Calculated properties

When a Zn atom occupying an In lattice site in Rh2PtIn (No. 123) (substituted fraction x = 1/8) is calculated with LDA (VWN), the average DOS within approximately ±0.4 eV of the Fermi level is 0.962 states/eV per atom.

When a neutral Au vacancy defect (10-fold site) in Au5AgSb (No. 123) (periodic cell with 28 atoms) is calculated with r²SCAN+rVV10, the average DOS within approximately ±0.4 eV of the Fermi level is 0.347 states/eV per atom.